Computed values

C54 TiGe2 (space group Fddd, no. 70), compare: mixture; BEEF-vdW; energy of formation ΔE_f at the BEEF-vdW level -0.364 eV atom⁻¹; BEEF-vdW ensemble standard deviation of the formation energy 0.193 eV atom⁻¹; ensemble error estimate for the energy with respect to the mixture of competing phases 120 meV/atom; ensemble probability of stability against decomposition into its competing phases 44 %
CdRh (space group Pm-3m, no. 221), compare: mixture; BEEF-vdW; energy of formation ΔE_f at the BEEF-vdW level -0.094 eV atom⁻¹; BEEF-vdW ensemble standard deviation of the formation energy 0.088 eV atom⁻¹; ensemble error estimate for the energy with respect to the mixture of competing phases 62 meV/atom; ensemble probability of stability against decomposition into its competing phases 32 %
LaPdGa2 (space group Cmcm), compare: unasked; BEEF-vdW; energy of formation ΔE_f at the BEEF-vdW level -0.747 eV atom⁻¹; BEEF-vdW ensemble standard deviation of the formation energy 0.063 eV atom⁻¹
SnAl2Cu7 (space group Amm2, no. 38), compare: mixture; BEEF-vdW; energy of formation ΔE_f at the BEEF-vdW level -0.107 eV atom⁻¹; BEEF-vdW ensemble standard deviation of the formation energy 0.037 eV atom⁻¹; ensemble error estimate for the energy with respect to the mixture of competing phases 30 meV/atom; ensemble probability of stability against decomposition into its competing phases 12 %